Computed values

| compound | symmetry | system | theory | result |
|---|---|---|---|---|
| orthorhombic GaMgYS4 | Imma | evaluated at temperature T = 300 K | DFT (r2SCAN) | lattice contribution to the thermal conductivity parallel to a 6.0 W/mK; b-direction phonon thermal conductivity kph 6.4 W/mK; κL,c 5.3 W/mK |
| tetragonal Fe2Ba3O6 | I4/mmm | evaluated at temperature T = 600 K | r2SCAN+U | lattice contribution to the thermal conductivity parallel to a 3.0 W/mK; b-direction phonon thermal conductivity kph 3.0 W/mK; κL,c 2.1 W/mK |
| trigonal CuMgYP2 | P3m1 | evaluated at temperature T = 300 K | DFT (r2SCAN) | lattice thermal conductivity 2.4 W/mK; phonon thermal conductivity of the isotopically pure crystal 2.5 W/mK; lattice thermal conductivity of a polycrystal with 100 nm grains 1.8 W/mK; lattice contribution to the thermal diffusivity 1.2 mm²/s; volumetric heat capacity at constant volume 1.98 MJ/(m³ K); heat-capacity-weighted mean anharmonic linewidth relative to frequency (%) 5.0 |
| monoclinic CoTi2O10P2 | P2_1/c | evaluated at temperature T = 600 K | r2SCAN+U | lattice contribution to the thermal conductivity parallel to a 3.0 W/mK; b-direction phonon thermal conductivity kph 2.5 W/mK; κL,c 2.7 W/mK |